Calculated properties

formula	symmetry	system	functional	energy of substitution [eV]
InGaAl2N4	P3m1	Mg substituting for In, 1 in 4	DFT (PBE)	-0.93